First-principles data

With DFT-HSE06, we obtain for MgHgSi2Sb4 [I-4] (remark: doubtful: it includes the strain energy of another functional's geometry) an energy of formation of -0.02 eV per atom.
With WC, we obtain for Cu2InGaSe4 [I-4] an energy of formation of -0.32 eV per atom.